r²SCAN+rVV10 run on Pd(111) with 1.0 Cl per nm² on its terrace, etch step *PdCl + *Cl → PdCl2(g) (the Pd is an adatom, and takes Cl from the terrace), 1.05 nm² cell (remark: r2SCAN+rVV10's magnetism here may be an artefact; the open-shell product is less sure) finished: ZPE correction to ΔEr to the separated products = -0.03 eV
r²SCAN+rVV10 run on TiN(111), with a full layer of NH in the places of the next N, reaction N-H* + TiI4 → N-TiI3* + HI (first ligand exchange), 0.93 nm² cell finished: change in zero-point energy from the separated reactants to the separated products = -0.14 eV
r²SCAN+rVV10 run on Si(001)-2×1 topped by a layer of Ge and otherwise clean, reaction SbH* → Sb* + H* (decomposition of an adsorbed fragment; the group's H moves to a surface Ge atom that is two bonds from its site) bridging the two atoms of one dimer (Ge and Ge), in-plane supercell area of 2.36 nm² (remark: the path was followed in a higher electronic state) finished: zero-point correction to the reaction energy = 0.03 eV
r²SCAN+rVV10 run on pristine α-quartz SiO2(0001) reconstructed to close the surface with siloxane bridges, reaction Ta(NMe2)5 → Ta(NMe2)4* + NMe2* (dissociative adsorption), in-plane supercell area of 1.44 nm² (remark: another bond may react more easily; may be largely strain) finished: ΔZPE of reaction from the separated reactants to the product = 0.02 eV
r²SCAN+rVV10 run on mono-Br-terminated Ge(111), one Br per top-layer Ge, etch step (*Ge)2GeBr2 + HCl(g) → (*Ge)GeBr2Cl + *GeH (HCl breaking the Ge-Ge back bond; once the site has reacted with 1 Br2), surface area of 1.25 nm² per cell (remark: an adsorbed atom starts beneath the surface; includes the strain of a crowded layer; other bonds change too; the path was followed in a higher electronic state) finished: ΔZPE of reaction (separated reactants → product) = 0.03 eV
r²SCAN+rVV10 run on Si(100)-(2×1) slab fully Cl-capped at the dimers, one Cl per dimer atom, etch step Cl(g) → Cl (on its neighbour Si), with the surface's C-Si (the named bond) parted (the first reaction of Cl• near the C-Si dimer bond of (*Si)2(*SiCl)CCl; C in place of the reacting Si atom), surface area of 1.18 nm² per cell (remark: its electronic state is in doubt; without the halogen atom's spin-orbit coupling) finished: ΔZPE of reaction (separated reactants → product) = 0.04 eV